Calculated properties

Formula & Symmetry & Method & Calculated bandgap energy [eV] \\
\hline
Y$_8$Pd & P$\bar{6}$2m & HSE06 & 0.0 \\